{"formula": "Hg₂SeTe", "sg": "Pmc2₁", "case": "at the lattice parameters of Cd₂SeTe", "xc": "PBEsol", "mean distance to the closest neighbouring atom [Å]": 2.684, "mean Hg-site bond distance (CN = 4) [Å]": 2.724}
{"formula": "vanadium chromium boride (VCrB₂)", "sg": "Amm2", "xc": "HSE12s", "minimum optical phonon frequency ω_min at the Γ point (imaginary modes negative) [cm^-1]": 288.1}
{"formula": "CaNiSn3", "sg": "I4mm", "xc": "PBEsol", "C33 [GPa]": 96.98, "C44 [GPa]": 10.66, "orientationally averaged unscreened plasma frequency [eV]": 4.223, "intraband plasma frequency ωp (E ∥ ab) [eV]": 4.405, "Drude plasma energy ħω_p along the c axis [eV]": 3.833, "ρ0λ averaged over transport directions [10⁻¹⁶ Ω m²]": 19.95}
{"formula": "Al₂SSe₂", "sg": "Imm2", "xc": "r²SCAN+D4", "calculated energy gap [eV]": 2.67}
{"formula": "Mg₄AuAl intermetallic", "sg": "I422", "xc": "EAM (force field)", "remark": "doubtful: it relaxed to a cell whose proportions differ from the given one's by over 8%", "incompressibility [GPa]": 60}
{"formula": "HfZr3Cl8", "sg": "R3m", "xc": "HSE06+D3", "maximum zone-centre phonon frequency ω_max of the modelled cell [cm^-1]": 349.0, "energy relative to the composition-weighted average of ZrCl₂ and HfCl₂ in their R3m forms [meV/atom]": 0.079}
{"formula": "LiCu₂SbS₄", "sg": "I4̄2m", "xc": "LDA", "remark": "doubtful: it includes the strain energy of another functional's geometry", "formation energy per atom [eV per atom]": -0.53}
{"formula": "Sc2Hf3N4", "sg": "P-3m1", "xc": "HSEsol+SOC", "calculated energy gap [eV]": 0.00}
{"formula": "Zr2Ge", "sg": "P4/nmm", "xc": "PET-MAD-S 1.6 (machine-learned potential)", "incompressibility [GPa]": 106}
{"formula": "Pt₃Rh intermetallic", "sg": "P6₃/mmc", "xc": "r2SCAN", "electronic density of states near the Fermi level (within about 0.2 eV) [states/eV per atom]": 1.833}
{"formula": "AlB2-type ScB₂", "case": "+1.5% strain applied along the [0001] axis", "xc": "PBEsol", "electronic density of states near the Fermi level (within about 0.2 eV) [states/eV per atom]": 0.317, "average Fermi velocity [10⁵ m/s]": 6.047, "ΔE vs. the undeformed cell [meV/atom]": 2.418, "tension-positive uniaxial stress [GPa]": 5.417}
{"formula": "iridium nickel germanide (IrNiGe₄)", "sg": "P4/mmm", "xc": "MS0", "electronic density of states near the Fermi level (within about 0.2 eV) [states/eV per atom]": 0.276}